Simulation summary

formula	space group	method	result
Nb₂GaC MAX phase	P6₃/mmc	r2SCAN meta-GGA	Drude plasma frequency calculated with r2SCAN 4.58 eV; 300 K resistivity of 8-nm-wide square nanowires calculated with the r²SCAN functional 29.1 μΩ cm; phonon-limited resistivity at 77 K from the Ziman formula (r2SCAN) 2.94 μΩ cm; phonon-limited TCR at 300 K 0.40 % per K; Drude relaxation time at 300 K (r2SCAN) 9.8 fs; ratio of the largest to the smallest principal resistivity calculated with r2SCAN 2.75
trigonal Sr₄H₄I₃Br	P3m1	r2SCAN+rVV10	calculated electronic band gap 2.71 eV
rhombohedral rubidium dysprosium oxide RbDyO₂	R-3m	r2SCAN meta-GGA	formation energy per atom -2.98 eV atom⁻¹
BaZn2Si2	I4/mmm	r2SCAN, from the optical spectrum	conduction-electron plasma energy 3.90 eV
hexagonal Li₃BaHg₂ intermetallic	P6/mmm	DFT (PBEsol)	calculated density 6.50 g cm⁻³; Fermi-level density of states 0.42 per eV per atom
ZnAl3ZrN5	R3m	r2SCAN+rVV10	net magnetization 0.00 Bohr magnetons per atom
orthorhombic zirconium molybdenum phosphide ZrMoP₂	Imm2	r2SCAN meta-GGA	calculated electronic band gap 0.00 eV
HT-LiCoO₂	-	HSE06 hybrid DFT	calculated electronic band gap 4.24 eV
tetragonal lanthanum silicide La₄Si₃	I4/mmm	r2SCAN meta-GGA	maximum local magnetic moment 0.06 μ_B; Js 0.04 T; magnitude of the spin polarization at the Fermi level 30 %
rhombohedral ordered Cs₀.₅Rb₀.₂₅K₀.₂₅I	R-3m	r2SCAN+rVV10	net magnetization 0.00 Bohr magnetons per atom
hexagonal lanthanum tin sulfide La₂SnS	P6₃/mmc	r2SCAN+rVV10	formation energy per atom -1.52 eV atom⁻¹
tetragonal cerium thorium rhodium antimonide CeThRh₂Sb₂	P-4m2	r2SCAN meta-GGA	net magnetization 0.00 Bohr magnetons per atom